Computed values

uncoated ZrN(100) substrate, ordered monolayer of the thiol C4H10S (R-SH → RS* + ½ H2, R = butyl), 4.77 molecules per nm², 1 per cell by rev-vdW-DF2 (remark: not checked against measurements) → reaction energy per molecule (from the uncoated surface and the gas, negative if favourable) -2.14 eV, reaction energy per area (from the uncoated surface and the gas, negative if favourable) -10.2 eV/nm², work function of the uncoated surface 2.74 eV
W(NtBu)2(NMe2)2 adsorbed on bare TiN(111), ending in Ti, coverage 0.68 per nm², reacted: split into WC10H24N3 (on Ti), C2H5N (on Ti) and H (on Ti), 1 W-N and 1 C-H bonds opened by rev-vdW-DF2 (remark: the same calculation in r2SCAN+rVV10 missed its lab check; other products may be lower) → reactive adsorption energy from the gas (negative if exothermic) -7.77 eV
interstitial oxygen near the interface between amorphous HfO2 and the underlying amorphous Al2O3, 0.1 Å into the amorphous Al2O3 from interface 2, bonded to 1 Al + 2 Hf + 1 O at charge 0, bonded to 1 Al + 2 Hf at charge -2 by TASK (remark: one site in one model; shallow levels aren't counted) → stable charge with the Fermi level at the VBM of amorphous HfO2 0.00 e, stable charge with the Fermi level at the CBM of amorphous HfO2 -2 e
uncoated RuO2(110) substrate, ordered monolayer of the alcohol C12H26O (R-OH → RO* + H*, R = dodecyl, H* on a surface anion) by optB88-vdW on rev-vdW-DF2 geometries (remark: not checked against measurements; r2SCAN+rVV10's magnetism here may be an artefact; a small difference, which magnifies errors; at one density or more, protons moved, so the layer isn't quite the equation's product; at one density or more, without spin, though the layer may be magnetic) → reaction energy per added molecule (on going from 3.40 to 5.10 per nm², negative if favourable) -2.3 eV
amorphous Ta2O5 with 4.7 OH per nm², Al atom (in CH3Al; bonded to C, and to 3 O of the surface) of the adsorbed product of the step O-H* + O-AlMe2* → (O)2AlMe* + CH4 (earlier: AlMe3 monomer binds at O-H and loses Me as CH4), coverage 0.79 per nm² by r2SCAN ΔSCF on r2SCAN+rVV10 geometries (remark: not checked against measurements; one small patch, and a learned potential made the glass; the surface is metastable, as it has a lower form; the product may have lower forms) → core-level Al 2p3/2 binding-energy shift (relative to Al bonded to 3 C in gaseous AlMe3) -0.84 eV, initial-state part of the Al 2p3/2 shift (relative to Al bonded to 3 C in gaseous AlMe3) 0.41 eV, final-state (screening) part of the Al 2p3/2 shift (relative to Al bonded to 3 C in gaseous AlMe3) -1.25 eV
interstitial O near the orthorhombic Hf0.5Zr0.5O2(100)/amorphous SiO2 interface, 1.6 Å into the orthorhombic Hf0.5Zr0.5O2 from interface 2, bonded to 2 Hf + 1 O + 1 Zr at charge +2, bonded to 1 Hf + 2 Zr at charge -2, Fermi level at the VBM of orthorhombic Hf0.5Zr0.5O2, against O2 molecules by HISS (remark: one site in one model; not checked against measurements) → formation energy (charge +1) -0.56 eV, formation energy (charge 0) 0.92 eV
hydroxylated α-cristobalite SiO2(101) (single silanols, 4.9 OH/nm²), band of the Si-O stretch of OH bonded to Si and Zr (one mode per cell) at the reacting site before the step Zr-O-H* + Hf(NMe2)4 → Zr-O-Hf(NMe2)3* + HNMe2 (earlier: ZrCl4 binds at O-H and loses Cl as HCl, then H2O replaces the grafted group's Cl with OH, releasing HCl (three times)), 1.6 nm² cell by rev-vdW-DF2 → mean length of the stretching bonds 1.679 Å
bare MgO(100), F atom (bonded to C; F-C 1.37 Å) of intact adsorbed hexafluorobutadiene, coverage 0.71 per nm² by r2SCAN ΔSCF on r2SCAN+rVV10 geometries (remark: its lab check passed, but had no case like this; at best metastable, as a reacted form is lower) → core-level F 1s binding energy (from the vacuum level of the adsorbate-free surface, calibrated to one measured line) 690.93 eV
a-GaZnO (Ga:Zn = 1:1), Ga atom (with a share of the trapped electrons; neighbours O at 1.87, 1.89 and 2.07 Å; nearest metal Ga at 2.54 Å; 4.54 Å from the defect) at interstitial H (charge -1; as a hydroxyl; nearest metals Ga at 2.4 Å, Ga at 2.6 Å, Zn at 2.7 Å, Ga at 2.8 Å and Ga at 2.8 Å) by r²SCAN (remark: such values missed their lab check; a learned potential made the glass; metals trap two of the electrons) → quadrupole coupling C_Q of ⁷¹Ga 26.4 MHz, field-gradient asymmetry η 0.73
AsB (space group No. 216), N solute atom at an As lattice site, coherent TB on (111),, a rotation twin, charge 0, relative to its site in the bulk by PBEsol on rescaled r2SCAN geometries (VASP) (remark: not checked against measurements) → site energy (1.1 Å from the fault's middle towards the cation face, in hexagonal stacking) 0.085 eV, site energy (1.7 Å from the fault's middle towards the anion face, in cubic stacking) 0.007 eV, site energy (4.5 Å from the fault's middle towards the anion face, in cubic stacking) 0.003 eV
amorphous Ga2O3, Ga atom (neighbours O at 1.82, 1.83 and 1.94 Å; H at 1.55 Å; nearest metal Ga at 2.84 Å; 1.55 Å from the defect) at an O vacancy holding two H (charge 0; as two H on metals; the missing O was bonded to 3 Ga; nearest metals Ga at 1.7 Å, Ga at 2.1 Å, Ga at 2.9 Å, Ga at 3.2 Å and Ga at 3.5 Å) by r2SCAN ΔSCF (remark: not checked against measurements; a learned potential made the glass) → core-level Ga 2p binding-energy shift (relative to its element's mean in the defect-free film) -0.80 eV
AlFI2/Ni2Al3(10-11) (Al-terminated) by rev-vdW-DF2 → shortest bond from adsorbate Al to surface Al 2.53 Å, shortest bond from adsorbate I to surface Al 2.78 Å, Al-F bond length within the adsorbate 1.67 Å, Al-I bond length within the adsorbate 2.74 Å
4H-SiC (space group P63mc), Rh on C's site, 4H polytype, quasi-cubic (k) C site, charge -1, Rh relaxed off the site, no free-carrier scattering, 1e20 defects/cm³ by HSE06 (partly with r2SCAN force constants) + T-matrix and Boltzmann transport (remark: the same calculation in r2SCAN missed its lab check on dopants that give free carriers; from a small supercell, whose images affect the defect strongly) → mean phonon-defect scattering rate from the mass change alone (2 THz) 0.94 ns⁻¹, mean phonon-defect scattering rate from the mass change alone (3 THz) 6.9 ns⁻¹, mean phonon-defect scattering rate from the mass change alone (4 THz) 42 ns⁻¹, mean phonon-defect scattering rate from the mass change alone (6 THz) 370 ns⁻¹, mean phonon-defect scattering rate from the mass change alone (8 THz) 88 ns⁻¹, mean phonon-defect scattering rate from the mass change alone (12 THz) 73 ns⁻¹
interstitial Cl in amorphous Ga-Zn oxide (Ga:Zn = 1:2), at a site where it rests at charge -1 as a chloride ion, with Cl bonded to Zn at 2.35 Å, Zn at 2.42 Å, Zn at 2.55 Å, Fermi level at the conduction band minimum, against ½Cl2 by HSE06 (remark: a learned potential made the glass; not checked against measurements; one site in one model) → formation energy (charge -1) -1.77 eV
wurtzite AlN, Y-Zn pair (Y_{Al}–Zn_{Al}), in its lowest form at each charge by r²SCAN (remark: not checked against measurements) → lowest principal value of the elastic dipole (positive if it expands the crystal) (charge -1, Fermi level at the valence band top) 11.3 eV, middle principal value of the elastic dipole (positive if it expands the crystal) (charge -1, Fermi level at the valence band top) 26.7 eV, highest principal value of the elastic dipole (positive if it expands the crystal) (charge -1, Fermi level at the valence band top) 27.7 eV
Al(111) with 8.2 F per nm² on its terrace, etch step *AlF + *F → AlF2(g) (the Al is an adatom, and takes F from the terrace), 1.10 nm² cell by RPBE//r2SCAN+rVV10 (remark: not checked against measurements; includes a rearrangement of the surface; other bonds change too; the open-shell product is less sure) → desorption energy of the gaseous product 2.16 eV
GaInO4Zn (space group No. 10), Sn-vacancy pair (Sn_{Ga}–V_{In}), with its cations ordered, on the In site with 6 O neighbours at a mean 2.19 Å, net spin 2 μB at charge +2 and 1 μB at charge +1 by DD-r2SCAN (remark: the same atoms are lower as another defect; such values missed their lab check) → emission width at 0 K (electron capture at charge +2) 0.51 eV
wurtzite Al0.67Sc0.33N co-doped with Ca (8.33% of cation sites) and Ti (8.33% of cation sites), stress-free, one quasi-random Al24Sc16Ti4Ca4N48 cell by r2SCAN+rVV10 → density 3.412 g/cm³, effective polar phonon frequency (perpendicular to c) 578 cm-1, effective polar phonon frequency (along c) 446 cm-1
gas-phase reaction CoCp2 + SiCl(OSiH3)3 → CoCpCl + Si(OSiH3)3(cyclo[CHCHCHCHCH]), second reactant: a molecular model of a chloride; surface modeled: silica by r2SCAN-D4//ωB97X-D3(BJ) (remark: not checked against measurements; part of the path wasn't followed, so the barrier may be higher) → activation enthalpy at 298 K (from separated reactants, doublet path) 137.4 kJ/mol
O3 adsorbed on bare GaP(110), coverage 0.80 per nm², reacted: split into O (on Ga and P), PO (with P from the surface, on Ga) and O (on Ga), 2 O-O bonds opened by HSE06-D3//r2SCAN+rVV10 (remark: the same calculation in r2SCAN+rVV10 missed its lab check) → reactive adsorption energy from the gas (negative if exothermic) -10.79 eV
rutile O2Ti (space group No. 136), substitutional Tc on the Ti site (Tc_{Ti}), charge 0, spin 3/2, about D2h symmetry, nucleus: O with 2 Ti at 1.95 Å and 1 Tc at 2.00 Å, 2.0 Å from the atom with the most spin, mean of 2 alike by HSE06 → net p spin on the atom (in its PAW sphere) 0.023 electrons
second saddle point along the reaction path for Sc–N bond rupture by HCl in water-solvated Sc(OH)F(H2O)-NHSc(OH)2(H2O) (cluster model for ScN), 3 further explicit waters, etchant at 1 mol/L, its parts already together, a path on which the metal first binds the new group; at this point: Sc-N breaks and H transfer by B3LYP-D4/C-PCM → Sc-N distance (bond to the leaving group) 2.853 Å, magnitude of the imaginary frequency 169 cm-1
gaseous MgCp(iPr), name: (cyclopentadienyl)(isopropyl)magnesium by ωB97X-D3(BJ) → shortest Mg-C distance (center to ligand) 2.095 Å, longest Mg-C distance (center to ligand) 2.322 Å, C-Mg-Cp angle 179 degrees
O2* → 2 O* on O-precovered Ir(211) (9.1 O/nm²), 1.09 nm² cell by harmonic transition-state theory on rev-vdW-DF2 (remark: this method missed its lab check on clean surfaces' barriers; the layer rearranges into a higher form than its reference, and a lower one may exist; the layer has a lower arrangement that the search missed; the search may have missed a lower arrangement of the layer) → log10 of the forward rate constant in s⁻¹ (200 °C) 10.8, log10 of the forward rate constant in s⁻¹ (300 °C) 11.2, log10 of the forward rate constant in s⁻¹ (400 °C) 11.5, log10 of the backward rate constant in s⁻¹ (300 °C, per site at unit coverages) -0.1
a shorted capacitor of wurtzite Zn0.67Mg0.33O (0001) between B-ended ZrB2(0001) electrodes, 8 cation planes thick, ordered alloy with zigzag chains of the rarer cation, AlB2-type ZrB2 strained to fit the film, abrupt single-domain model, planes counted from the interface that the polarization points away from by r2SCAN+rVV10 (remark: not checked against measurements) → density of states at the Fermi level in cation plane 1 0.027 per eV per cation, density of states at the Fermi level in cation plane 2 0.028 per eV per cation, density of states at the Fermi level in cation plane 3 0.017 per eV per cation, density of states at the Fermi level in cation plane 4 0.0064 per eV per cation, density of states at the Fermi level in cation plane 5 0.0018 per eV per cation, density of states at the Fermi level in cation plane 6 0.00049 per eV per cation
the third transition state in the aqueous cleavage of the Si-N bond of SiF3-NHSiH3 (a cluster model of silicon nitride) by HF2⁻, 4 further explicit waters, etchant at 1 mol/L, associative path; at this point: Si-O forms by B3LYP-D4/C-PCM → Si-N distance (bond to the leaving group) 1.900 Å, magnitude of the imaginary frequency 74 cm-1, Si-O distance (forming bond) 3.185 Å, angle between the forming bond and the bond to the leaving group 83 degrees
the reaction NH* → H* + N* on Rh(100) by harmonic transition-state theory on RPBE//rev-vdW-DF2 → log10 of the forward rate constant in s⁻¹ (200 °C) 0.3, log10 of the forward rate constant in s⁻¹ (300 °C) 2.6, log10 of the forward rate constant in s⁻¹ (400 °C) 4.3, log10 of the backward rate constant in s⁻¹ (300 °C, per site at unit coverages) 2.8
slab of Si0.5Ge0.5(100)-(2×1) with one H at each end of every surface dimer, one impact of a neutral 25 eV Ar atom, incident along the normal, aimed at a point 0.1 Å from the highest Si atom, on a line that passes 0.50 Å from H 1.4 Å above the top and 0.10 Å from Si at the top, slab at 0 K, at the moment of the greatest force on the projectile by r²SCAN (remark: not checked against measurements; one trajectory, not a mean) → potential energy (relative to the slab at rest and the projectile far away) 11.46 eV
a-InGaO (In:Ga = 1:5), Ga atom (bonded to 5 O; 3.33 Å from the defect) at an O vacancy holding one H (charge -1; as H on metal; the missing O was bonded to 1 In and 2 Ga; nearest metals Ga at 1.4 Å, Ga at 1.6 Å, In at 2.4 Å, Ga at 2.9 Å and Ga at 3.4 Å) by HSE06 on r2SCAN geometries (remark: such values missed their lab check; a learned potential made the glass; metals trap two of the electrons, and in HSE06 such forms are almost never as stable as charge +1) → quadrupole coupling C_Q of ⁷¹Ga -17.1 MHz
amorphous In-Ga oxide (In:Ga = 3:1), metal atom (of those within 4 Å) whose 1s level changes most at interstitial H (charge +1) by HSE06 ΔSCF on r2SCAN geometries (remark: not checked against measurements; a learned potential made the glass; some sites aren't minima in HSE06; some sites include a lasting rearrangement of the glass) → scatter (1σ) of the core-level Ga 2p binding-energy shift (over 8 sites where that is Ga) 0.24 eV
SiHCl3* dissociation into SiCl3* and H* on Si-terminated Mo3Si(110) with 16.3 preadsorbed O atoms per nm², 1.35 nm² cell by harmonic transition-state theory on r2SCAN+rVV10//rev-vdW-DF2 (remark: the same calculation in rev-vdW-DF2 missed its lab check on clean surfaces' barriers; the surface itself rearranges; counts from the reactant's rearranged layer; the top may be too high, as its layer is in a higher form than the reactant's; the search may have missed a lower arrangement of the layer; may include a further rebuilding of the surface; only an estimate, as no saddle converged; may be too fast, as any rise to the separated fragments isn't counted) → log10 of the reaction probability per collision from the gas (300 °C, if the layer doesn't block it) -10.0
reaction Ru(CO)4(g) + Al(CH3)3(g) → RuAl(s) + 3/2 C2H6(g) + 4 CO(g) by r2SCAN+rVV10//rev-vdW-DF2 (remark: this method missed its lab check, putting depositions too far uphill) → electronic reaction energy -0.32 eV, reaction free energy with each gas at 1 bar (200 °C) -2.26 eV, reaction free energy with each gas at 1 bar (300 °C) -2.65 eV, reaction free energy with each gas at 1 bar (400 °C) -3.03 eV